DFT results

interstitial boron at the coincidence boundary between Al3Sc(111) and the Ta-terminated (0001) surface of WC-type TaN, one solute atom per 0.87 nm², matched at 1:4 surface cells, rotated by 0°, TaN strained by -1.6% and -1.6% / RPBE (remark: not checked against measurements; an idealized interface, with no sites tried inside the TaN) / ground-state-site segregation energy from an interstitial site in bulk Al3Sc (negative if energetically favourable): -0.76 eV
interstitial H at the Σ5 (310)[001] symmetric tilt grain boundary in L12 Al3Sc, most stable interstitial site, one solute atom per 1.06 nm² / r2SCAN (remark: not checked against measurements) / segregation energy referenced to an interstitial site in bulk Al3Sc (negative values favor segregation): -0.74 eV
interstitial C at the coincidence interface of Al3Sc(111) with Si-terminated 3C-SiC(111), most stable interstitial site, one solute atom per 1.16 nm², matched at 4:13 surface cells, rotated by 13.9°, SiC strained by 4.1% and 4.1% / r2SCAN (remark: not checked against measurements; an idealized interface, with no sites tried inside the SiC) / segregation energy referenced to an interstitial site in bulk Al3Sc (negative values favor segregation): -0.76 eV
interstitial F at the coincidence interface of Al3Sc(111) with two sheets of graphene, one solute atom per 0.87 nm², matched at 3:16 surface cells, rotated by 30°, graphene strained by 1.8% and 1.8% / RPBE+D4 (remark: not checked against measurements; an idealized interface, with no sites tried inside the graphene) / ground-state-site segregation energy from an interstitial site in bulk Al3Sc (negative if energetically favourable): -2.47 eV
F interstitial at the coincidence-lattice interface between Al3Sc(111) and N-terminated TiN(111), one solute atom per 0.87 nm², matched at 1:4 surface cells, rotated by 0°, TiN strained by -3.4% and -3.4% / r2SCAN (remark: not checked against measurements; an idealized interface, with no sites tried inside the TiN) / ground-state-site segregation energy from an interstitial site in bulk Al3Sc (negative if energetically favourable): -1.17 eV